Simulation summary

Calculations on a sheet of SiSSe in P3m1, #156 (2-layer stack) with r²SCAN+rVV10 (remark: doubtful) yield an E_vac − E_CBM of 4.9 eV.